Computed values

Crystal	System	Theory	Remark	Isotropic hyperfine coupling constant a_iso for ¹¹⁵In [MHz]	Anisotropic ¹¹⁵In hyperfine interaction constant b (A∥ = a + 2b) [MHz]
bixbyite indium oxide	Ga-Al pair (Ga_In–Al_In), charge +1, spin 1/2, on the In site with 6 O at a mean 2.18 Å and the In site with 6 O at a mean 2.19 Å, about C1 symmetry, nucleus: In with 6 O at 2.12 to 2.22 Å, 2.22 Å from the atom with the most spin	HSE06	the isotropic part lacks core polarization	-103	-2.79